DFT results

Calculations on orthorhombic Ca2Pd2Ge in No. 43 (r2SCAN cell and atomic positions, with b > a > c) with r2SCAN + Boltzmann transport with a constant mean free path (remark: this method missed its lab check; the mean Hall coefficient's sign depends on the scattering that is assumed; so anisotropic that a polycrystal's value can lie far from the mean) yield an ordinary weak-field Hall coefficient at 295 K (negative if electron-like) (field along a) of -54.1 ×10⁻¹⁰ m³/C, an ordinary weak-field Hall coefficient at 295 K (negative if electron-like) (field along b) of -35.5 ×10⁻¹⁰ m³/C, an ordinary weak-field Hall coefficient at 295 K (negative if electron-like) (field along c) of -4.29 ×10⁻¹⁰ m³/C and an ordinary weak-field Hall coefficient at 295 K (negative if electron-like) (averaged over directions) of -31.3 ×10⁻¹⁰ m³/C.
With rev-vdW-DF2, we obtain for the reaction Mo(CH3NCH2)(N(CH3)2)* → Mo(N(CH3)2)* + CH3NCH2* on Mo(111) (remark: this method puts whole depositions too far uphill) a reaction energy (each species adsorbed separately) of -0.05 eV.
Calculations on a chromium-on-magnesium substitution in magnesium aluminate spinel with DFT-HSE06 yield a distance from the Cr atom to its nearest neighbour, O (charge 0) of 1.98 Å, a displacement of the Cr atom from the lattice site (charge 0) of 0.01 Å, a distance from the Cr atom to its nearest neighbour, O (charge -1) of 2.06 Å and a displacement of the Cr atom from the lattice site (charge -1) of 0.02 Å.
With r2SCAN + spin-orbit coupling, we obtain for hexagonal YPdPb in No. 189 (cell and coordinates from the r²SCAN meta-GGA) a ballistic conductance per area (across the (0001) plane) of 0.428 ×10¹⁵ S/m², a ballistic conductance per area (across the (10-10) plane) of 0.158 ×10¹⁵ S/m², a ballistic conductance per area (across the (11-20) plane) of 0.155 ×10¹⁵ S/m² and a ballistic conductance per area (across the (10-11) plane) of 0.379 ×10¹⁵ S/m².
Calculations on the reaction IrOCl4(g) + e⁻ → IrOCl3⁺(g) + Cl(g) + 2e⁻ with B2GP-PLYP-D3(BJ)//ωB97X-D3(BJ) (remark: not checked against measurements) yield a thermochemical threshold energy at 0 K of 11.37 eV.
Calculations on the surface reaction CH3CH2C_ads → CH3CHC_ads + H_ads on NiSi(010) terminated by both Ni and Si atoms (axis convention b < a < c) with r2SCAN+rVV10//rev-vdW-DF2 (remark: not checked against measurements) yield a reaction energy (each species adsorbed separately) of -0.34 eV.
Calculations on a Ga atom (bonded to 4 O; 2.38 Å from the defect) at interstitial H (charge +1; as a hydroxyl; nearest metals Zn at 2.2 Å, Zn at 2.4 Å, Ga at 2.4 Å, Zn at 2.5 Å and Zn at 2.5 Å) in In-Ga-Zn oxide (amorphous, 1:3:2 metal atomic ratio) with LAK on r2SCAN geometries (remark: such values missed their lab check; a learned potential made the glass) yield a quadrupole coupling C_Q of ⁷¹Ga of 21.8 MHz.
With rev-vdW-DF2, we obtain for the reaction Ni(dmap)2* → Ni(CH3N(CH3)CH2C(CH3)O)(dmap)* + H* on Ni-terminated δ-Ni2Si(100) (axes b < a < c) (dmap: 1-dimethylamino-2-propoxide) (remark: this method puts whole depositions too far uphill) a reaction energy (each species adsorbed separately) of -0.62 eV.
With ωB97M-V//ωB97X-D3(BJ), we obtain for the reaction GeF(NH2)3⁺(g) → GeF(NH2)2(g) + NH2⁺(g) (remark: not checked against measurements) a dissociation energy at 0 K of 5.71 eV.
Calculations on a freestanding HfO2 membrane with (001) faces and 2 cation layers, derived from the polar oIII polymorph (Pca2_1) (polar c axis, 1×2 supercell, 1 O²⁻ added to the positive surface and as many removed from the negative surface per 52 Å² cell, surfaces labeled by the as-cut polarization) with PBEsol on r2SCAN+rVV10 geometries (remark: not checked against measurements) yield an energy of the crystal that it was cut from relative to the bulk monoclinic (P21/c) phase of 60.0 meV per cation.
With DFT (LDA), we obtain for wurtzite Al0.67Sc0.33N alloyed with B at 8.33% of the cation sites (zero external stress, random alloy modelled by one Al28Sc16B4N48 SQS) (remark: the same calculation in HSE06 missed its lab check) a calculated band gap (counting any defect levels) of 2.3 eV.
Calculations on the gas-phase electron-impact dissociative ionization MoOFCl + e⁻ → Cl⁺ + MoOF + 2e⁻ with PBE0-D3(BJ)//ωB97X-D3(BJ) (remark: not checked against measurements) yield a thermochemical threshold energy at 0 K of 17.30 eV.
Calculations on tetragonal (P42/nmc) Hf0.5Zr0.5O2 with Sc on 6.25% of the cation sites and compensating vacancies on 1.56% of the O sites (clamped to the polar phase's (001) plane at 0% biaxial strain, in its own lowest orientation, one quasi-random Hf15Zr15Sc2O63 cell) with DFT-r2SCAN (remark: the same calculation in r2SCAN+rVV10 missed its lab check; linear only in small fields; functionals disagree widely) yield a mean static permittivity (at fixed strain) of 100.5, a static permittivity normal to the film (at fixed strain, with its fourfold axis in the film's plane) of 181.2, a lowest principal static permittivity (at fixed strain) of 18.8, a middle principal static permittivity (at fixed strain) of 90.0 and a highest principal static permittivity (at fixed strain) of 192.7.
Calculations on the gas-phase reaction [InH2(OiPr)]2 → 2 InH2(OiPr) with a collision-limit estimate on ωB97M(2)//PBE0-D3(BJ) (remark: not checked against measurements) yield a log10 of an upper bound on the high-pressure rate constant in s⁻¹ (200 °C) of -3.3, a log10 of an upper bound on the high-pressure rate constant in s⁻¹ (300 °C) of 0.9 and a log10 of an upper bound on the high-pressure rate constant in s⁻¹ (400 °C) of 3.8.
Calculations on a germanium-on-gallium substitution in alpha-gallium oxide in No. 167 (q = +1, defect density 1×10²⁰ cm⁻³, without phonon-carrier scattering) with r2SCAN + T-matrix and Boltzmann transport (remark: this method missed its lab check on dopants that give free carriers; the defect's scattering is probably a little low) yield a mean phonon-defect scattering rate from the force-constant change alone (1.5 THz) of 0.067 ns⁻¹, a mean phonon-defect scattering rate from the force-constant change alone (2 THz) of 0.32 ns⁻¹, a mean phonon-defect scattering rate from the force-constant change alone (3 THz) of 3.6 ns⁻¹, a mean phonon-defect scattering rate from the force-constant change alone (4 THz) of 22 ns⁻¹, a mean phonon-defect scattering rate from the force-constant change alone (6 THz) of 14 ns⁻¹ and a mean phonon-defect scattering rate from the force-constant change alone (8 THz) of 36 ns⁻¹.
With HSE06 on r2SCAN geometries, we obtain for an O atom (bonded to 1 In and 3 Zn at 1.92 to 2.14 Å) in In-Ga-Zn oxide (amorphous, 3:1:2 metal atomic ratio) (sample 3, generated by quenching, no defect introduced) (remark: such values missed their lab check; a learned potential made the glass) a quadrupole coupling C_Q of ¹⁷O of 1.95 MHz.
Calculations on HfO2 (polar orthorhombic Pca2₁) doped with Sr on 3.12% of the cation sublattice and charge-balanced by vacancies on 1.56% of O sites ((001)-oriented film at -1% biaxial strain, single Hf31SrO63 special quasirandom structure, lowest unconstrained polarization-switching path found for 32 formula units) with DFT (LDA) (remark: not checked against measurements; the path passes a structure below both polar states) yield a switching barrier of 33.2 meV per formula unit.
Calculations on a Cl atom (in Cl2H2MoNO; bonded to Mo; accepting an H bond from O; one of 2 alike) of the adsorbed product of the step O-MoOCl3* + NH3 → O-MoOCl2(NH2)* + HCl (earlier: MoOCl4 binds at O-H and loses Cl as HCl) on (101) surface of α-cristobalite SiO2 with a single-silanol density of 4.9 nm⁻² (surface concentration Γ = 0.61 nm⁻²) with HSE06 ΔSCF on r2SCAN+rVV10 geometries (remark: not checked against measurements; the product may have lower forms) yield a core-level Cl 2p3/2 binding-energy shift (relative to Cl bonded to Mo in gaseous MoOCl4) of -1.43 eV.
With optB88-vdW//r2SCAN+rVV10, we obtain for the reaction [C2H5O]* + Ru(tmm)(CO)3 → [C2H5O]Ru(tmm)(CO)2* + CO (Ru(tmm)(CO)3 = tricarbonyl(trimethylenemethane)ruthenium) at a full inhibitor layer of ethanol (bound by EtOH + OH* → C2H5O* + H2O; 5.6 per nm²), less one molecule per cell, on Cu2O(100) with a bridging OH density of 5.6 nm⁻², as a model of the native oxide on Cu (1.43 nm² surface unit cell) (remark: not checked against measurements; a surface atom is drawn up, over an unknown barrier) a reaction energy (from the separated reactants to the adsorbed products) of 1.65 eV and a reaction energy (from the separated reactants to the separated products) of 2.76 eV.
With r2SCAN+rVV10, we obtain for a 2-atom Mo cluster on bare CoSi2(111), ending in a Si-Co-Si trilayer (lowest flat-lying form) (remark: the flat form isn't level) a shortest Mo-Mo distance within the cluster of 2.36 Å, a shortest distance to a surface Co atom of 2.36 Å, a net Bader charge on the cluster of 0.63 e, a net Hirshfeld spin moment on the cluster of 0.6 μB and an adhesion energy against the free cluster frozen in this shape (positive if bound) of 7.78 eV.
Calculations on tetragonal (P42/nmc) HfO2 with La on 6.25% of the cation sites and compensating vacancies on 1.56% of the O sites (clamped to the polar phase's (001) plane at -3% biaxial strain, in its own lowest orientation, one quasi-random Hf30La2O63 cell) with DFT-PBEsol (remark: the same calculation in r2SCAN+rVV10 missed its lab check; the tetragonal cell is distorted, and is tetragonal only on average) yield a mean static permittivity (at fixed strain) of 44.3, a static permittivity normal to the film (at fixed strain, with its fourfold axis in the film's plane) of 70.7, a lowest principal static permittivity (at fixed strain) of 25.4, a middle principal static permittivity (at fixed strain) of 30.6 and a highest principal static permittivity (at fixed strain) of 76.7.
Calculations on the reaction Ru(C2H5)Cp(CO)2* + H* → Ru(C2H5)(CO)2* + CpH* on Ru(0001) precovered with 7.5 H per nm² (1.59 nm² cell) with rev-vdW-DF2 (remark: this method missed its lab check on clean surfaces' barriers; a lower path, on which other bonds change too, may exist; DFT didn't follow the whole path; the clean surface's cell may differ in width; the clean surface's value is doubtful) yield an energy of the transition state less that on the clean surface, both relative to the gas of 0.80 eV.
Calculations on a tin-on-carbon substitution in 3C-silicon carbide (neutral defects at 1e20 cm⁻³) with r2SCAN + T-matrix and Boltzmann transport (remark: this method missed its lab check; may not be converged in the phonon mesh) yield a lattice thermal conductivity at 200 K of 232 W/(m K), a lattice thermal conductivity at 400 K of 149 W/(m K) and a lattice thermal conductivity at 600 K of 111 W/(m K).
With DFT-r2SCAN, we obtain for an added Si atom (bonded to 4 O at 1.60 to 1.64 Å; 2.9 Å into the amorphous Al2O3 from the electrode's outer plane) at Si on Al's site (2.9 Å into the amorphous Al2O3 from the electrode's outer plane) in a stack of a-Al2O3 between two Mo(110) contacts (6.2 extra O/nm²) (remark: one small model of the interface; the stack has a lower, rebuilt form; includes a wider rearrangement of the stack) a Bader charge of Si (ground state) of 3.33 e and a gain of electrons on the atom with a core hole (in the bands within about 1 eV of the Fermi level) of 0.03.
With transition-state theory on r2SCAN+rVV10, we obtain for MoCl5 adsorbed on a full inhibitor layer of butanoic acid (bound by nPrCOOH + OH* → C4H7O2* + H2O; 4.5 per nm²), less one molecule per cell, on amorphous Al2O3 with 7.2 OH per nm² (1.11 nm² cell, gas at 10 Pa) (remark: not checked against measurements; one patch of a glass that a learned potential made; the reference layer relaxed to a lower form; the slab has a lower form; with estimated vibrations) a log10 of the equilibrium fractional coverage by the intact molecule, ignoring reactions (400 °C) of -2.2.
With LAK on r2SCAN geometries, we obtain for a Ga atom (neighbours O at 1.85, 1.86, 1.86 and 1.86 Å; nearest metal Zn at 2.99 Å; 2.24 Å from the defect) at an O vacancy (charge +2; the missing O was bonded to 1 In, 2 Ga and 1 Zn; nearest metals Ga at 1.9 Å, Ga at 2.2 Å, Zn at 2.3 Å, In at 2.7 Å and Ga at 3.0 Å) in In-Ga-Zn oxide (amorphous, 2:3:1 metal atomic ratio) (remark: such values missed their lab check; a learned potential made the glass) a quadrupole coupling C_Q of ⁷¹Ga of 16.6 MHz and a field-gradient asymmetry η of 0.72.
Calculations on tetragonal (P4mm) PbZr0.5Ti0.5O3(001) sandwiched between SrO-terminated SrIrO3(001) electrodes under short-circuit conditions (17 cation planes thick, ending in (Zr,Ti)O2, ordered alloy, cubic perovskite SrIrO3 strained to fit the film, abrupt single-domain model) with LDA on r2SCAN+rVV10 geometries (remark: not checked against measurements; sensitive to spin; a band edge is near the Fermi level in r2SCAN+rVV10, so carriers may spill into the film) yield an out-of-plane electric field in the film (negative if it opposes the polarization) of -5.7 MV/cm.
With DFT-PBEsol, we obtain for anatase TiO2:Pb,H (1 Pb replacing Ti, 2 interstitial H, 8-formula-unit cell) (lowest-energy configuration in the search, zero-stress geometry, symmetry P2, a ≤ b along the parent anatase axes, single-domain crystal at constant strain, 0 K) (remark: the same calculation in r2SCAN+rVV10 missed its lab check) a lowest principal static permittivity of 28.8, a middle principal static permittivity of 35.9 and a highest principal static permittivity of 40.2.
Calculations on the elementary step CH2CH* → C2H2* + H* at the Al/Sc-terminated (111) surface of Al3Sc with rev-vdW-DF2 yield a C-H distance in the transition state (breaking bond) of 1.44 Å, a magnitude of the transition state's imaginary frequency (rigid slab) of 846 cm-1, a net Bader charge on the adsorbate in the transition state of -1.93 e and a zero-point correction to the forward barrier of -0.12 eV.
With r2SCAN ΔSCF on r2SCAN+rVV10 geometries, we obtain for a C atom (in CHO; bonded to H and O, and to O of the surface) of reacted HCHO (split into CHO (on Ir and O) and H (on Ir)) on Ir(111) surface with a 1/4 ML (2×2) oxygen overlayer in fcc hollow sites (surface concentration Γ = 0.98 nm⁻²) (remark: not checked against measurements; other products may be lower) a core-level C 1s binding-energy shift (relative to C bonded to 2 H and O in gaseous HCHO, after adding the adsorbate-free surface's work function) of -1.94 eV, an initial-state part of the C 1s shift (relative to C bonded to 2 H and O in gaseous HCHO, after adding the adsorbate-free surface's work function) of 2.02 eV and a final-state (screening) part of the C 1s shift (relative to C bonded to 2 H and O in gaseous HCHO, after adding the adsorbate-free surface's work function) of -3.96 eV.
Calculations on the reaction Hf(NMe2)4 → C8H23HfN4* + H* (by C-H scission; Hf(NMe2)4 = tetrakis(dimethylamido)hafnium) at a full inhibitor layer of butylamine (bound by BuNH2 → C4H10N* + ½ H2; 6.1 per nm²), less one molecule per cell, on Cu(111) (clean surface) (1.48 nm² surface unit cell) with r2SCAN+rVV10 yield a Bader charge of the reacting Cu atom at the transition state of 0.04 e, a Bader charge of the reacting C atom at the transition state of 0.50 e and a Bader charge of the reacting H atom at the transition state of -0.23 e.
With RPBE on rescaled r2SCAN geometries, we obtain for interstitial nitrogen in hexagonal titanium (Ti) in No. 194 (energetically preferred site, N with 6 neighboring Ti, referenced to N2 gas) (remark: the same calculation in r2SCAN missed its lab check on heats of solution) a solution energy (without zero-point energy) of -3.39 eV and a solution energy (with zero-point energy from r2SCAN) of -3.36 eV.